We ran r2SCAN+rVV10 on the Ir(111)/ML GaSe junction and found that its unrelaxed work of separation W$_{sep}$ is 0.911 J/m2, its interlayer distance is 2.44 Å, its WF of the contact is 5.594 eV and its vacuum level change (sheet-covered minus bare surface) is -1.284 eV.